With GGA-PBE, we obtain for ordered Hf0.5Zr0.5Si (P2_1/m, #11) (+1% biaxial strain in the (001) plane) an average volume per atom of 17.7 A^3/atom. Calculations on Hf2GeSn (R3m) with r²SCAN yield a formation enthalpy of 0.04 eV/atom.